Computed values

Ru5AlSi4 [P4/mmm] by r2SCAN → permittivity at 633 nm (ε1) 7.1, permittivity at 633 nm (ε2) 8.6
tetragonal InCuAg2Se4 [I-42m, No. 121] by r2SCAN → permittivity at 633 nm (ε1) 4.4, permittivity at 633 nm (ε2) 3.8
monoclinic MoZrSb4 [Cm, No. 8] by r2SCAN → permittivity at 633 nm (ε1) 14, permittivity at 633 nm (ε2) 24
tetragonal AgPd3La2As4 [P-4m2, No. 115] by r2SCAN → permittivity at 633 nm (ε1) 5.3, permittivity at 633 nm (ε2) 15
orthorhombic Sn2Sr3Si2 [Immm, No. 71] by r2SCAN → permittivity at 633 nm (ε1) 7.2, permittivity at 633 nm (ε2) 6.1
orthorhombic LaSe3 [Cmcm, No. 63] by r2SCAN+rVV10 → permittivity at 633 nm (ε1) -5.3, permittivity at 633 nm (ε2) 1.8
orthorhombic Pt2MgP [Pnma, No. 62] by r2SCAN → permittivity at 633 nm (ε1) 3.9, permittivity at 633 nm (ε2) 12
hexagonal Au3PtPdBa [P-6m2, No. 187] by r2SCAN → permittivity at 633 nm (ε1) -3.1, permittivity at 633 nm (ε2) 14